Simulation summary

crystal & symmetry & system & method & net spin within the atom's Voronoi cell [electrons] \\
\hline
4H-SiC & P6$_{3}$mc & Si vacancy complexed with Ti replacing Si, 4H polytype, charge -2, spin 1, on the hexagonal site of Si and the quasi-cubic site of Si, about Cs symmetry, nucleus: Si with 4 C at 1.83 to 1.91 Å, 1.83 Å from the atom with the most spin, mean of 2 alike, the 2nd highest in isotropic coupling's size of 3 such & PBEsol on HSE06 geometries & 0.013 \\